vdW-DF predicts that Au5Zn4Ge in P4/mmm, No. 123 (remark: doubtful: it includes the strain energy of another functional's geometry) has an energy of formation of -0.1 eV/atom.
DFT-HSE06 predicts that Mn3Pt2Ni5(110) in Pmmm, No. 47 (slab thickness = 6.3 Å) has a density of states within about 0.2 eV of the Fermi level of 0.267 states/eV per atom, a spin polarisation near the Fermi level of -3.98 % and a largest spin moment on one atom of 4.248 μB.
DFT-r2SCAN gives ordered Cs0.5K0.5S in P-62m, No. 189 a density of 2.737 g/cm³, a mean distance to the nearest neighbour of 2.723 Å, a lattice constant a of 8.761 Å, a lattice constant c of 6.465 Å, a mean distance from K to its 6 nearest neighbours of 3.299 Å and a mean distance from Cs to its 6 nearest neighbours of 3.490 Å.
DFT-PBEsol gives a neutral P vacancy (V_P) (site 1 of 2) in ordered InP0.5Sb0.5 in P-3m1, No. 164 (36 atoms per supercell, pure elements as reference) (remark: doubtful) a defect formation energy of 0.7 eV.
DFT-r2SCAN predicts that a neutral Cu vacancy (V_Cu) in CuSnSb2 in I-42d, No. 122 (32 atoms/cell) has a density of states within about 0.4 eV of the Fermi level of 0.489 states/eV per atom.
PBEsol+DMFT gives a Mn atom occupying a Cd lattice site (Mn_Cd) in MgCdHgTe3 in P-4m2, No. 115 (substituted fraction x = 1/4) a largest lasting moment of a d shell in the paramagnet of 4.815 μB and a largest instantaneous moment of a d shell of 4.835 μB.
HISS gives LiTaCoAl(110) in F-43m, No. 216 (slab thickness = 12.5 Å) (remark: doubtful: it includes the strain energy of another functional's geometry) a surface energy of 2.6 J/m2.
r2SCAN+rVV10 predicts that a neutral Zn vacancy in NbPd5Zn in P4/mmm (28-atom cell, from the pure elements) has a defect formation energy of 2.6 eV.